formula; method; result
Br-exposed Si(001) with incorporated P at Δμ_Br = −0.43 eV; r²SCAN; "surface energy 0.760 J/m²; clearing potential -1.07 eV; distance to a phase boundary 0.63 eV; segregation energy -0.992 eV"
Si incorporated in Ge(001) at ε = −1.3% under Sb exposure with Δμ(Sb) = −0.04 eV; r2SCAN; "surface energy 0.273 J/m²; clearing potential -0.814 eV; mean surface stress 0.0710 N/m; distance to a phase boundary 0.77 eV; segregation energy 0.0568 eV"